Simulation summary

Compound & Space group & System & Method & Substitution energy [eV] \\
\hline
Sc4BiSe2 & No. 11 & Sn_Bi defect, 1 in 4 & PET-OMAD-S (machine-learned potential) & -0.12 \\